- indium gallium zinc oxide (InGaZnO$_{4}$) (P2/m, No. 10), Fe-for-Ga substitution (FeGa), Ga and Zn ordered in rows, charge +1, spin 2, about Cs symmetry, nucleus: In with 6 O at 2.13 to 2.33 Å, 3.66 Å from the atom with the most spin, mean of 2 alike: DD-PBE0 on HSE06 geometries (remark: the isotropic part lacks core polarization) A$_{iso}$(¹¹⁵In) 5.00 MHz, ¹¹⁵In anisotropic HF coupling A$_{aniso}$ (A∥ = A$_{iso}$ + 2A_aniso) 0.73 MHz
- antipolar orthorhombic Hf$_{0.5}$Zr$_{0.5}$O$_{2}$ (Pbca) with 12.5 cat.% Y, 6.25 cat.% Ge and charge-compensating oxygen vacancies (3.12% of O sites), unstressed, disorder represented by a single Hf$_{13}$Zr$_{13}$Y$_{4}$Ge$_{2}$O$_{62}$ quasirandom cell: HSE06 on r2SCAN+rVV10 geometries (remark: not checked against measurements) calculated energy band gap (counting any defect levels) 5.27 eV
- monoclinic HfO2 (P21/c), Ni on Hf's site, charge +2, spin 1, about C1 symmetry, nucleus: O with 3 Hf at 2.14 to 2.20 Å, 2.58 Å from the atom with the most spin: HSE06 hybrid DFT (remark: a lower, rearranged state exists) smallest-magnitude principal value of the ¹⁷O hyperfine tensor 34.8 MHz, ¹⁷O A-tensor eigenvalue of intermediate magnitude 35.4 MHz, oxygen-17 hyperfine interaction tensor eigenvalue farthest from zero -146 MHz, core-polarization contribution to the ¹⁷O isotropic hyperfine coupling constant 51.5 MHz
- fcc Ir(100) slab with one Si adsorbate atom per surface supercell, slab cell with in-plane area A = 118 Å^2: PBEsol + Boltzmann transport (remark: the same calculation in r2SCAN missed its lab check) diffusivity of surface scattering, 1 - p (0 if perfectly specular) 0.418, dρ/d(1/t) per surface in the thick-film limit 3.06 μΩ cm nm, σ$_{diff}$ per defect 18.3 Å², increase in ρt over the clean surface, normalized to 1 defect per nm² 1.34 μΩ cm nm
- thermal atomic layer deposition of ruthenium from Ru(2,4-dimethylpentadienyl)2 and N$_{2}$O on the Ru(0001) surface, doses: 10 Pa for 2 s then 100 Pa for 10 s, with 5 s purges, dmpd: 2,4-dimethylpentadienyl: a mean-field microkinetic model on optB88-vdW//rev-vdW-DF2 (worse than guessing on published processes) (remark: this model missed its lab check; the model has no sink for the precursor's carbon, so any that stays limits growth; no growth of Ru, with solid C favoured; that may be false, as this functional puts deposition too far uphill) net growth per cycle (GPC) of Ru at 100 °C 0.00 atoms/nm², net growth per cycle (GPC) of Ru at 200 °C 0.00 atoms/nm²
- reaction NH$_{3}$* + Cl* → NH$_{2}$* + HCl* on Al-terminated Al$_{3}$Ta(110): r2SCAN+rVV10//rev-vdW-DF2 (remark: the same calculation in rev-vdW-DF2 missed its lab check; a lower minimum lies just before the saddle) activation energy relative to the separately adsorbed reactants 1.46 eV
- amorphous Si3N4 with 4.3 NH2 and 4.3 NH per nm², Mo(CO)6 adsorbed on a full inhibitor layer of hexafluoroacetylacetone (enol) (bound by Hhfac + NH2* → C5HO2F6* + NH3; 1.7 per nm²), less one molecule per cell,, 1.16 nm² cell: HSE06-D3(BJ)//r2SCAN+rVV10 (remark: not checked against measurements; one patch of a glass that a learned potential made; the slab has a lower form) adsorption energy for molecular (undissociated) adsorption, negative if favourable -0.73 eV
- near-interfacial V_O in an amorphous HfO$_{2}$/InGa$_{3}$Zn$_{2}$O$_{8}$ bilayer, both layers amorphous, 0.7 Å into the amorphous InGa3Zn2O8 from interface 1, total charge +1, reaction: H in the O vacancy → the vacancy + H on a nearby anion: HISS (remark: one path at one site in one model; not checked against measurements) E$_{a}$,fwd 1.04 eV, activation energy of the reverse reaction 1.32 eV, reaction energy -0.28 eV
- Ga(tBu)3 adsorbed on α-cristobalite SiO2(101) with 4.9 single silanols per nm², coverage 0.61 per nm², intact: r2SCAN+rVV10 (remark: this method missed its lab check) adsorption energy, negative when adsorption is favourable -1.18 eV
- otherwise H-covered Si(001)-2×1, calculated in a cell of four dimers, reaction Cl* + H* → HCl(g) (recombinative desorption) at neighbouring atoms of two dimers in one row (Si-Cl and Si-H), in-plane supercell area 1.18 nm²: HSE06-D3(BJ)//r2SCAN+rVV10 (remark: not checked against measurements) reaction energy to the separated products 3.15 eV, reaction energy ΔE before by-product desorption, products adsorbed 3.05 eV, desorption energy of the volatile product 0.10 eV
- B-ditantalum pentoxide, Ce-for-Ta substitution (CeTa): G0W0@r2SCAN + r2SCAN relaxation energies (remark: less sure for a partly filled d or f shell; the host's gap is unsure; not converged with the cell's size; not checked against measurements) (2−/−) defect level above the top of the valence band 3.97 eV
- aqueous [Au(OH)4]⁻, square planar, singlet: ωB97M-V/SMD//B3LYP-D4 with 12 explicit outer waters avg. total IAO charge on outer H₂O -0.42 e
- amorphous ternary oxide containing indium and gallium in a mole ratio of 3 to 1, O atom (bonded to 2 In and 1 Ga at 1.82 to 2.18 Å), melt-quench model no. 1, without defects: HSE06 on r2SCAN geometries (remark: such values missed their lab check; a learned potential made the glass) C_Q (e²qQ/h) of ¹⁷O 4.65 MHz
- wurtzite Al0.75Sc0.25N with Y on 8.33% of the cation sites, stress-free, one quasi-random Al32Sc12Y4N48 cell, single domain: DFT-LDA (remark: the same calculation in r2SCAN+rVV10 missed its lab check) d$_{33}$ 24.8 pm/V, d$_{31}$ -9.3 pm/V, d$_{15}$ -3.5 pm/V, clamped-film piezoelectric coefficient d33,f along c 12.72 pm/V
- Rh(111) with adsorbed CH$_{3}$F: r2SCAN+rVV10//rev-vdW-DF2 (remark: the same calculation in rev-vdW-DF2 missed its lab check; the slab's lower magnetic state isn't used) surface binding energy of the adsorbate, E$_{b}$ (negative if bound) -0.36 eV, E$_{f}$ [CH$_{4}$(g)/HF(g)/H$_{2}$(g) reference] 0.84 eV
- gaseous HfBr2, name: hafnium dibromide: r2SCAN-D4//ωB97X-D3(BJ) (remark: not checked against measurements) vertical ionization energy 8.03 eV, adiabatic IP 7.24 eV, EA_vert 1.26 eV, electron affinity (adiabatic) 1.30 eV, vertical detachment energy of the anion 1.38 eV
- nickel monoaluminide (NiAl) (Pm-3m, No. 221), freestanding 0.74-nm-thick (111)-oriented thin film, 9 atomic planes, Al termination on each side, ordered H adsorption on the top surface at 7.1 atoms nm⁻², [10-1] transport at 300 K: r2SCAN meta-GGA (remark: not checked against measurements) width-normalised Sharvin conductance G$_{Sh}$/W 6.47 G₀/nm, ballistic conductance per unit cross-sectional area 0.675 ×10¹⁵ S/m², (G$_{bal}$/A)/(G$_{bal}$/A)_bulk 0.656, electrical conductivity normalized to the bulk value for the same constant relaxation time 0.607, fraction of the adsorbate-free film's ballistic conductance along the same lattice direction 0.702
- polar orthorhombic (Pca21) HfO$_{2}$ with Sc on 6.25% of the cation sites and Nb on 6.25% of the cation sites, zero stress, one Hf$_{28}$Sc$_{2}$Nb$_{2}$O$_{64}$ SQS supercell, coherent switching path through the t-phase: DFT (PBEsol) (remark: not checked against measurements) ferroelectric switching energy barrier 74.5 meV per formula unit, relative energy of the reversed state (initial state = 0, dopants not redistributed) -0.6 meV per formula unit, half the switched polarization along c 55.1 μC/cm2
- Fd-3m Si_(1−x)Ga_x with x = 1.85% (9.2×10²⁰ substitutional Ga atoms per cm³), without spin-orbit coupling, periodic arrangement of neutral dopant atoms, undoped bulk r2SCAN cell dimensions: HSE06 on r2SCAN geometries (remark: not checked against measurements) distance of E$_{F}$ below the VB edge 0.297 eV, ε$_{c}$ − ε$_{F}$ 1.300 eV
- the gas-phase reaction Al(C2H5)2Br → AlH(C2H5)Br + C2H4: transition-state theory on r2SCAN-D4//PBE0-D3(BJ) with Lindemann falloff (remark: the same calculation in ωB97M-V missed its lab check on main-group rates; the saddle lies below the separated products) log10(k$_{uni}$/s⁻¹) at 300 °C, 100 Pa N$_{2}$ buffer gas 1.6
- an O vacancy near the interface of amorphous ZrO2 on amorphous Al2O3, 0.6 Å into the amorphous ZrO2 from interface 1, total charge +1, reaction: H in the O vacancy → the vacancy + H on a nearby anion: r2SCAN meta-GGA (remark: one path at one site in one model; only H's modes are counted, with one too many at the saddle; not checked against measurements) change in forward barrier height due to zero-point energy, for hydrogen 0.079 eV, zero-point energy correction to the forward activation energy, with deuterium 0.056 eV, ΔE$_{ZPE}$,rev (H) -0.034 eV, ΔE$_{ZPE}$,rev (D) -0.024 eV, ZPE correction to ΔE$_{rxn}$ with ordinary hydrogen (protium) 0.113 eV, change in reaction energy due to zero-point energy, deuterated 0.080 eV
- TiN(111) surface with 1 ML of NH at the lattice positions of the next N layer, reaction N-H* + HfCl4 → N-HfCl3* + HCl, at a gas pressure of 10 Pa, in a 0.93 nm² simulation cell: transition-state theory on r2SCAN+rVV10 (remark: this method missed its lab check on sticking probabilities) Arrhenius activation energy of the reaction from the adsorbed state at 250 °C 0.30 eV, log10 of the prefactor of the reaction from the adsorbed state in s⁻¹ at 250 °C 12.9, decadic logarithm of the rate coefficient in s⁻¹ for reaction out of the adsorbed state at 250 °C 10.0, log10 of the back-reaction rate constant in s⁻¹ at 250 °C 6.9, log10 of the reaction probability at 250 °C 0.0
- SiBr$_{2}$CH$_{3}$_ad → SiBrCH$_{3}$_ad + Br_ad on TiSi$_{2}$(021) (C49 phase, Si termination, axes b > c > a): harmonic transition-state theory on optB88-vdW//rev-vdW-DF2 (remark: the same calculation in rev-vdW-DF2 missed its lab check on barriers; no saddle, as the path falls straight to the products) lg(k$_{fwd}$/s⁻¹) at 200 °C 8.9, lg(k$_{fwd}$/s⁻¹) at 300 °C 9.6, lg(k$_{fwd}$/s⁻¹) at 400 °C 10.1, base-10 logarithm of the per-site reverse rate constant in s⁻¹ at 300 °C and unit coverages 4.8
- rutile-type TiO$_{2}$(110) slab with 1.7 HCl per nm² adsorbed on its originally bare surface, 1.15 nm² slab cell: r2SCAN+rVV10 (remark: sensitive to the slab's thickness) number of cleaved back bonds in the supercell 0.0
- wurtzite-type GaN with beryllium substituted on 8.33% and titanium on 8.33% of the cation sites, unstressed, disorder represented by a single Ga$_{40}$Be$_{4}$Ti$_{4}$N$_{48}$ quasirandom cell: r2SCAN+rVV10 mean Z*$_{⊥}$(Ga), perpendicular to c 2.66 e, mean Z*$_{33}$ of Ga (3 ∥ c) 2.81 e, mean Z*$_{⊥}$(Be), perpendicular to c 1.85 e, mean Z*$_{33}$ of Be (3 ∥ c) 2.07 e, mean Z*$_{⊥}$(Ti), perpendicular to c 3.50 e, mean Z*$_{33}$ of Ti (3 ∥ c) 3.92 e
- copper dialuminide (CuAl$_{2}$) (I4/mcm, No. 140), bound I–vacancy pair, with the vacancy on the Al site,, 4 Cu and 11 Al around I, counting Al vacancy formation relative to pure Al, I supplied by HI with loss of H$_{2}$: r2SCAN meta-GGA (remark: not checked against measurements) solution energy without ZPE correction 2.86 eV, zero-point-corrected energy of solution ΔE$_{sol}$ 2.87 eV
- zinc-blende aluminium arsenide, Ir-for-Al substitution (IrAl), under the most favourable growth conditions for the dopant, Δμ_Ir = -1.11 eV and Δμ_Al = -0.96 eV relative to the elemental phases: r2SCAN with HSE06 band edges + a polaron self-interaction correction (remark: not checked against measurements) defect formation energy of the +1 charge state for E$_{F}$ at the valence band edge 2.19 eV
- the reaction HfNF* → HfF* + N* on Hf/N-terminated HfN(100): rev-vdW-DF2 (remark: this method puts whole depositions too far uphill; the program warned about an electronic state) reaction energy at infinite separation of the adsorbed species 2.92 eV
- the reaction SiIN(CH3)2* → N(CH3)2* + SiI* on Si-terminated hexagonal MoSi2(10-11): rev-vdW-DF2 (remark: not checked against measurements) reaction energy at infinite separation of the adsorbed species -0.06 eV
- the gas-phase reaction TiFCl3 → TiCl3 + F: r2SCAN-D4//PBE0-D3(BJ) bond dissociation energy at 298 K (as an enthalpy) 559.7 kJ mol⁻¹
- amorphous Al$_{2}$O$_{3}$ with 7.2 OH per 100 Å² of surface, butylamine adsorbed, in-plane cell area 1.11 nm²: r2SCAN+rVV10 (remark: one patch of a glass that a learned potential made; the slab has a lower form) d$_{min}$(N_molecule–Al_surface) 2.06 angstrom, q$_{Bader}$ of the adsorbed molecule 0.03 e
- zirconium(III) nitride (ZrN) (Fm-3m, No. 225), bound H–vacancy pair, with the vacancy on the Zr site,, H adjacent to 1 N: r2SCAN meta-GGA q$_{Bader}$(H) 0.45 e, V$_{Bader}$(H) 2.8 Å3